Calculated properties

When a C atom (in a molecule with no bond to the surface; bonded to 3 H and O) of intact adsorbed MeOH on α-cristobalite SiO2(101) with 2.4 OSiMe3 and 2.4 OH per nm² (coverage 0.61 per nm²) is calculated with r2SCAN ΔSCF on r2SCAN+rVV10 geometries (remark: not checked against measurements; one of several forms of this termination), the C 1s ΔBE vs. C bonded to 3 H and O in MeOH gas is -1.25 eV, the initial-state part of the C 1s shift (relative to C bonded to 3 H and O in gaseous MeOH) is -0.04 eV and the final-state (screening) part of the C 1s shift (relative to C bonded to 3 H and O in gaseous MeOH) is -1.21 eV.